| Crystal | Functional | Separation work [J m⁻²] | Shortest film–substrate distance [Å] | V_CPD [eV] |
|---|---|---|---|---|
| Y5Si3 (0001) with a Mg (0001) overlayer | r²SCAN+rVV10 | 1.52 | 2.96 | 1.45 |